DFT results

compound & functional & remark & site-to-site jump frequency per path along the easiest direction at 25 °C [s⁻¹] & site-to-site jump frequency per path along the easiest direction at 100 °C [s⁻¹] & site-to-site jump frequency per path along the easiest direction at 250 °C [s⁻¹] & site-to-site jump frequency per path along the easiest direction at 400 °C [s⁻¹] \\
\hline
Ir adatom on Mo(100) & transition-state theory on RPBE with PBEsol's prefactor & the same calculation in r2SCAN+rVV10 missed its lab check on barriers; the search for paths was incomplete; a lower site may have been missed; a saddle lies slightly off the traced path; the program warned about an electronic state & 5.4e-06 & 0.018 & 190 & 33000 \\